DFT (PBE) gives Li5SbO5 (C2/m) (+3% uniaxial strain along [001]) a calculated band-gap energy of 2.32 eV. DFT (PBE) gives CoNiSn2 (Pnnm) (remark: doubtful: it includes the strain energy of another functional's geometry) a formation enthalpy of -0.12 eV atom⁻¹.